{"formula": "the reaction Ir(MeCp)(cod)* → Ir(cod)* + (MeCp)* on Ir(111) precovered with 5.6 CO per nm²", "case": "1.61 nm² cell, cod: 1,5-cyclooctadiene", "xc": "r²SCAN+rVV10//rev-vdW-DF2", "remark": "the same calculation in rev-vdW-DF2 missed its lab check on clean surfaces' barriers; DFT didn't follow the whole path", "activation energy from the adsorbed reactant [eV]": 1.24, "transition-state energy referenced to the vapour-phase reactant [eV]": -0.19}
{"formula": "gaseous SeMePh", "case": "name: methyl(phenyl)selenium", "xc": "CCSD(T)//ωB97X-D3(BJ)", "remark": "not checked against measurements; the ion is at best metastable", "AEA (anion consists of loosely bound fragments) [eV]": -0.14, "anion VDE (anion is a weakly bound complex of fragments) [eV]": 2.37}